Computed values

Crystal & Case & Theory & Remark & Result \\
\hline
the reaction Al(N(CH3)3)* → Al* + N(CH3)3* on Rh(111) precovered with 11.9 AlF per nm² & 1.01 nm² cell & rev-vdW-DF2 & this method missed its lab check on clean surfaces' barriers; the layer rearranges into a higher form than its reference, and a lower one may exist; the search may have missed a lower arrangement of the layer; only an estimate, as no saddle converged & E$_a$ from the adsorbed reactant 0.35 eV; transition-state energy relative to the separately adsorbed products 0.23 eV \\
reaction MoH2Cp2* → MoH2(cyclo[CCHCHCHCH])(Cp)* + H* on Mo(110) precovered with 4.6 H per nm² & cell cross-section 1.75 nm^2 & rev-vdW-DF2 & this method missed its lab check on clean surfaces' barriers & E$_a$ from the adsorbed reactant 0.92 eV; transition-state energy relative to the gas-phase reactant -3.56 eV \\
PH$_2$* → PH* + H* on Ru(0001) & - & r2SCAN+rVV10//rev-vdW-DF2 & the same calculation in rev-vdW-DF2 missed its lab check; the saddle is mainly another motion than the bond's breaking & E$_a$ from the adsorbed reactant 0.23 eV \\
CH$_3$CHCHC* → CH$_2$CHCHC* + H* on Ir(211) & - & RPBE//rev-vdW-DF2 & - & E$_a$ from the adsorbed reactant 0.70 eV \\
CHOH* → COH* + H* on the Mo/N-terminated β-Mo$_2$N(001) surface & - & RPBE//rev-vdW-DF2 & the program warned about an electronic state; only an estimate, as no saddle converged & E$_a$ from the adsorbed reactant 0.25 eV \\